Computed values

[HSE12] barium silver indium phosphide (BaAgInP₂) [No. 12], (110) slab, 8.1 Å thick film: computed minimum vertical band gap = 1.677 eV
[LDA] GeSi5 [P21/m], (001) surface, 9.5 Å film, hydrogen-capped: ionization potential (IP) = 4.8 eV